Simulation summary

## Ag3SBr (R32, no. 155)
LDA results
energy difference ΔE with respect to the R3 phase: 39.10 meV per atom

## NaBiTi2O6 (P4mm)
MACE-MPA-0 (machine-learned potential) results
energy difference ΔE with respect to the R3 phase: -3.44 meV per atom

## ScAlO3 perovskite (Pnma, no. 62)
rigid-ion Morse (force field) results
energy difference ΔE with respect to the R3 phase: 4.85 meV per atom